Simulation summary

r2SCAN+rVV10 gives wurtzite-structure Al0.75Sc0.25N with 4.17% of its cation sites occupied by Lu (cell and ions relaxed to zero stress, single Al34Sc12Lu2N48 SQS cell) an effective coordination number (ECN) of N of 3.8 and a mean bond length of nitrogen atoms of 1.938 Å.